DFT results

ordered Ba0.5Ca0.5RuO3 (Pmn2_1, no. 31) by MS-PBEl (remark: doubtful: it includes the strain energy of another functional's geometry) => CaRuO3–BaRuO3 mixing energy (Pnma endmembers as reference) 60.38 meV atom⁻¹